r2SCAN with hybrid band edges gives amorphous Ta0.9Ca0.1O2.35 on GaN (remark: a learned potential made the glass) a valence band lineup (GaN measured from Ta0.9Ca0.1O2.35) of 1.102 eV.
r2SCAN+rVV10 with HSE06 band edges gives PbF2(111) with a Cu(001) overlayer a Schottky barrier height for electrons of 2.12 eV.
r2SCAN+rVV10 with HSE06 band edges gives an orthorhombic SrCaSn(001)/zinc-blende ZnTe(111)B stack a valence band lineup (SrCaSn measured from ZnTe) of 0.86 eV and a conduction band lineup (SrCaSn measured from ZnTe) of -0.55 eV.
r2SCAN+rVV10 with HSE06 band edges gives the fcc Rh(110)/cubic Bi4Si3O12(110) interface (remark: this method failed a lab check: a barrier's change between two metals on one substrate) a Schottky barrier height for holes of 2.52 eV.
r2SCAN+rVV10 gives a film of tetragonal Cu2S(101) on cubic SrTiO3(100) an interfacial work of separation of 0.79 J m-2, a d_min (film–substrate) of 1.88 Å and an interface dipole potential step ΔV of 1.94 eV.
r2SCAN+rVV10 gives bilayer Al2Si2O5(OH)4 (group 1) a van der Waals gap (nucleus to nucleus) of 1.687 Å.
HSE06 + SOC gives InP/In0.75Al0.1875Ga0.0625P on InP(001) a conduction band lineup (In0.75Al0.1875Ga0.0625P measured from InP) of 0.236 eV, a valence band lineup (InP measured from In0.75Al0.1875Ga0.0625P) of 0.016 eV, a calculated bandgap of InP of 1.384 eV and a calculated bandgap of In0.75Al0.1875Ga0.0625P of 1.636 eV.
r2SCAN+rVV10 with HSE06 band edges gives a tetragonal AgInS2(101)/tetragonal AgAlSe2(101) stack (remark: not checked against measurements) a valence band lineup (AgInS2 measured from AgAlSe2) of -0.05 eV and a conduction band lineup (AgInS2 measured from AgAlSe2) of -0.91 eV.
r2SCAN+rVV10 predicts that a film of tetragonal InGaSb2(001) [zincblende (100)] on orthorhombic GaO2H(100) has an interfacial work of separation of 0.44 J m-2, a d_min (film–substrate) of 2.81 Å and an interface dipole potential step ΔV of -0.20 eV.
r2SCAN+rVV10 predicts that a film of δ-NbN(100) on tetragonal WSi2(001) has an interfacial work of separation of 3.63 J m-2, a d_min (film–substrate) of 1.78 Å and a contact potential difference Φ(NbN) − Φ(WSi2) of -1.38 eV.
r2SCAN+rVV10 with HSE06 band edges predicts that the hexagonal NbN(10-10)/rhombohedral In6WO12(11-20) interface (remark: this method failed a lab check: a barrier's change between two metals on one substrate) has a Schottky barrier height for electrons of 0.69 eV and a Schottky barrier height for holes of 3.03 eV.
DFT (r2SCAN) gives substitutional Al on the Si site at the C54-TiSi2(111)/Si(001) interface (1.12×10¹⁴ atoms/cm²) (remark: an idealized interface; this method failed its lab check) a relative substitution energy, Si site, C54-TiSi2 bulk, vs. main interface site of 0.66 eV.
r2SCAN with HSE06 band edges gives a TaB contact to SiGe(100) (remark: this method failed its lab check) a Schottky barrier height for electrons of 0.57 eV and a Schottky barrier height for holes of 0.46 eV.
HSE06 + SOC predicts that GaAs0.625Sb0.375/AlAs0.75Sb0.25 on InP(001) has a conduction band lineup (AlAs0.75Sb0.25 measured from GaAs0.625Sb0.375) of 0.297 eV, a valence band lineup (GaAs0.625Sb0.375 measured from AlAs0.75Sb0.25) of 0.566 eV, a calculated bandgap of GaAs0.625Sb0.375 of 0.637 eV and a calculated bandgap of AlAs0.75Sb0.25 of 1.500 eV.
r2SCAN+rVV10 predicts that a film of hexagonal Ru(10-11) on monoclinic ZrO2(110) has a d_min (film–substrate) of 2.03 Å and an interface dipole potential step ΔV of 1.43 eV.
r2SCAN+rVV10 with HSE06 band edges predicts that a vertical WSSe/HfSe2 heterostructure of monolayers has a conduction band lineup (WSSe measured from HfSe2) of 1.397 eV.
r2SCAN+rVV10 with HSE06 band edges gives the cubic YB6(110)/cubic AgCl(100) interface (remark: this method failed a lab check: a barrier's change between two metals on one substrate) a Schottky barrier height for electrons of 0.23 eV and a Schottky barrier height for holes of 2.13 eV.
DFT (r2SCAN) predicts that ScPd2Ga on GaN(000-1) has an interfacial energy σ of 0.57 J m-2.
r2SCAN+rVV10 with HSE06 band edges gives a spinel ZnAl2S4(111)/rhombohedral KTbS2(0001) stack (remark: 4f levels left out) a valence band lineup (ZnAl2S4 measured from KTbS2) of -0.55 eV and a conduction band lineup (ZnAl2S4 measured from KTbS2) of -0.27 eV.
r2SCAN with HSE06 band edges gives an YAg contact to GaAs(100) (remark: this method failed its lab check) a Schottky barrier height for electrons of 0.44 eV and a Schottky barrier height for holes of 0.79 eV.
r2SCAN+rVV10 predicts that Ba(110) on Hf-ended SrHfO3(010) (orthorhombic perovskite structure) has an interface distance d_int of 2.01 Å.
a dielectric-dependent hybrid + SOC predicts that BaTiO3/LaGaO3 on LaGaO3(001) (remark: this method failed a lab check: barrier for electrons) has a conduction band lineup (LaGaO3 measured from BaTiO3) of 2.255 eV.
r2SCAN+rVV10 gives monolayer WSi2N4 contacted by Cu(110) an unrelaxed W_sep of 0.516 J m-2, a vertical distance between the monolayer and the surface of 2.609 Å, a WF of the contact of 4.512 eV and a vacuum level shift on adding the 2D layer of -1.213 eV.
r2SCAN+rVV10 with HSE06 band edges predicts that Pmc21 AlInN2(010) [wurtzite (10-10)] on Pnma Sr2Ge(100) has a valence band lineup (AlInN2 measured from Sr2Ge) of -1.40 eV and a conduction band lineup (AlInN2 measured from Sr2Ge) of 0.34 eV.